Computed values

crystal, space group, method, shear modulus [GPa], Young's modulus E [GPa]
tetragonal Nb5Se4, No. 87, r2SCAN meta-GGA, 55, 143
K2YPd5As2, I4/mmm, r2SCAN meta-GGA, 18, 44
cubic Ni2BeGe, No. 225, r2SCAN meta-GGA, 50, 138
orthorhombic La2PdGe6, No. 64, r2SCAN meta-GGA, 56, 139